Calculated properties

## HgF2(110) grown on tetragonal BaTiO3(110)
r2SCAN+rVV10 results
work of separation: 2.01 J/m²
shortest distance across: 1.97 Å
interface dipole: -0.589 eV